Computed values

[PET-OMAD-S (machine-learned potential)] Sc₃Sn (Pm3̄m), (111) slab, 7.7 Å film: specific surface energy = 1.2 J/m^2
[r²SCAN] Ti₂Ni (Cmcm), (110) slab, 8.5 Å film: specific surface energy = 2.3 J/m^2
[r²SCAN] Sc₃Ir₂Ni (P4/mmm), (101) slab, 12.0 Å film: specific surface energy = 2.2 J/m^2
[r²SCAN] V5Al4 (I4/mmm), (110) surface, 6.1 Å film: specific surface energy = 1.8 J/m^2
[HSE06] CaLaZnIn (F4̄3m), (110) slab, 5.3 Å film (remark: doubtful: it includes the strain energy of another functional's geometry): specific surface energy = 0.7 J/m^2
[optB86b-vdW] Sc2RuCo (P4/mmm), (110) surface, 11.1 Å film (remark: doubtful: it includes the strain energy of another functional's geometry): specific surface energy = 2.1 J/m^2
[r²SCAN+SOC] ZrNbRuC (P6̄m2), (112̄0) slab, 4.7 Å film (remark: doubtful: it includes the strain energy of another functional's geometry): specific surface energy = 2.4 J/m^2
[SevenNet-0 (machine-learned potential)] Zr₄NiZn₃ (P4/mmm), (110) slab, 11.5 Å film: specific surface energy = 1.5 J/m^2